Simulation summary

At the DFT (r2SCAN) level, Si on Mo's site paired with one Mo vacancy in MoSi2 (space group I4/mmm) (remark: this method missed its lab check on diffusion in compounds; a lower path may exist; may not be converged with the cell's size) shows an activation energy of diffusion, formation plus migration (in the basal plane, stoichiometric crystal at 300 °C) of 10.42 eV and an activation energy of diffusion, formation plus migration (along c, stoichiometric crystal at 300 °C) of 12.59 eV.
At the DFT (r2SCAN) level, an H atom (of a hydroxyl; nearest O at 0.978 and 2.08 Å; its O has In at 2.12 Å (which has 6 O), In at 2.25 Å (5 O), In at 2.61 Å (6 O); H at 1.77 Å) at an O vacancy holding two H (charge +2; as one H on metal and a hydroxyl; the missing O was bonded to 1 In and 2 Ga; nearest metals Ga at 1.9 Å, Ga at 2.2 Å, In at 2.8 Å, In at 3.4 Å and In at 3.5 Å) in a-In–Ga–Zn–O with cation ratio In:Ga:Zn = 3:1:1 (remark: such values missed their lab check, which had only other elements; a learned potential made the glass) shows a quadrupole coupling C_Q of ²H of 0.259 MHz and a field-gradient asymmetry η of 0.01.